crystal, case, functional, "nearest-neighbour V–B distance, charge state +1 [angstrom]", off-centre displacement of the V atom at charge +1 [angstrom], "nearest-neighbour V–B distance, charge state 0 [angstrom]", off-centre displacement of the V atom at charge 0 [angstrom], "nearest-neighbour V–B distance, charge state -1 [angstrom]", off-centre displacement of the V atom at charge -1 [angstrom]
c-BAs, substitutional vanadium impurity at the B site, DD-RSH-CAM, 2.17, 1.92, 2.18, 1.91, 2.26, 1.83